We ran r2SCAN on BaRu4B4 [P4_2/n] and found that its interband ε2 (3 eV) is 17 and its interband ε2 (5 eV) is 9.5.